When dissociative electron capture by gaseous AsF2Br to give AsF2 + Br⁻ is calculated with PBE0-D3(BJ)//ωB97X-D3(BJ) (remark: not checked against measurements), the minimum energy thermochemically required for the reaction at 0 K is -0.37 eV. We ran HSE06 hybrid DFT on a vacancy of Ge next to a vacancy of Si in zinc-blende SiGe (space group F-43m) (an ordered alloy, charge -1, spin 1/2, about C1 symmetry, nucleus: Si with 4 Ge at 2.39 to 2.43 Å, 5.88 Å from the atom with the most spin) (remark: the ground state is unsure; sensitive to the k-mesh; the isotropic part lacks core polarization) and found that its ²⁹Si HFC A_xx (principal value of smallest magnitude) is -20.6 MHz, its ²⁹Si A-tensor principal component of second-largest magnitude is -21.7 MHz and its largest-magnitude principal value of the ²⁹Si hyperfine tensor is -39.4 MHz. When a Hf atom (bonded to 4 F, and to W of the surface) of intact adsorbed HfF4 on uncovered (110) face of tungsten (surface coverage 0.88 nm⁻²) is calculated with r2SCAN ΔSCF on r2SCAN+rVV10 geometries (remark: not checked against measurements; less sure for a transition metal in a compound), the Hf 4f7/2 binding energy shift relative to Hf bonded to 4 F in gas-phase HfF4, with the work function of the adsorbate-free surface added is -4.62 eV, the Hf 4f7/2 BE shift due to initial-state effects, relative to Hf with bonds to 4 F in HfF4 vapor, with the adsorbate-free surface's WF added is -0.46 eV and the core-hole screening part of ΔE_B(Hf 4f7/2) relative to Hf coordinated by 4 F in HfF4(g), with the adsorbate-free work function Φ added is -4.16 eV. When the combined attack of HF and H3O⁺ on a Si(OH)3-OSi(OH)F2 cluster representing SiO2 with Si–O bond rupture in aqueous medium (microsolvated by 3 additional H2O, c(preassociated etchant) = 1 mol/L, associative path) is calculated with r2SCAN-D4/SMD//B3LYP-D4 (remark: this method missed its lab check; the change with temperature is unreliable), the log10 of the reaction rate per bond in 1/s from the Eyring equation at 80 °C with the preassociated etchant complex at 1 M is 3.2. We ran PBEsol on HSE06 geometries on the O_As–Va_Ga complex in zinc-blende GaAs (space group F-43m) (charge 0, spin 1, about Cs symmetry, nucleus: As with 3 Ga at 2.44 to 2.46 Å, with the most spin, mean of 2 alike) (remark: the isotropic part lacks core polarization; in a test radical the isotropic part was over 25% off the all-electron value) and found that its isotropic hyperfine coupling to arsenic-75 is 142 MHz and its ⁷⁵As anisotropic hyperfine constant b (A∥ = a + 2b) is 42.7 MHz. We ran r2SCAN-D4/SMD//B3LYP-D4 on the aqueous cleavage of the Si-N bond of Si(NH2)3-NHSi(OH)3 (a cluster model of silicon nitride) by F⁻ (3 further explicit waters, etchant at 1 mol/L, associative path) (remark: this method missed its lab check) and found that its reactant-complex free energy at 25 °C, referenced to the free reactants is 11.8 kJ mol⁻¹, its free energy of the Si–F bond-forming transition state TS1 relative to the isolated reactants at 25 °C is 42.8 kJ mol⁻¹, its ΔG(INT1, adduct) at 25 °C relative to separated reactants is 29.4 kJ mol⁻¹, its relative free energy at 25 °C of the adduct formed as the second intermediate, with the sum of the isolated reactants set to zero is -3.5 kJ mol⁻¹, its Gibbs free energy of TS3 (H transfer) relative to the separated reactants at 25 °C is 27.2 kJ mol⁻¹ and its relative Gibbs energy of intermediate 3 (adduct, 25 °C, separated reactants = 0) is 19.6 kJ mol⁻¹. When a rhodium adatom on tantalum (100) is calculated with r2SCAN+rVV10, the shortest distance to an Ta atom at the most stable adsorption site is 2.62 Å, the adatom z coordinate at its ground-state site, with the clean surface's topmost atom at z = 0 is 1.45 Å, the Bader charge at the lowest-energy site is -1.17 e and the unsigned Hirshfeld spin moment of the adatom in its ground-state adsorption site is 0.00 μB. When the reaction [C4H12NSi]* + Ru(tmm)(CO)3 → [C4H12NSi]Ru(tmm)(CO)2* + CO (Ru(tmm)(CO)3 = tricarbonyl(trimethylenemethane)ruthenium) at a full inhibitor layer of bis(dimethylamino)dimethylsilane (bound by SiMe2(NMe2)2 + H* → SiC4H12N* + C2H7N; 1.9 per nm²), less one molecule per cell, on native-oxide model for ruthenium consisting of a disordered RuO2 layer on Ru(0001) with 3.8 OH per square nanometre (in-plane cell area 1.57 nm²) is calculated with r2SCAN+rVV10 (remark: an unconfirmed saddle; one patch of a glass that a learned potential made), the Bader charge on the reacting N atom in the transition state is -1.52 e, the Bader charge on the reacting Ru atom in the transition state is 0.82 e and the Bader charge on the reacting C atom in the transition state is 1.17 e.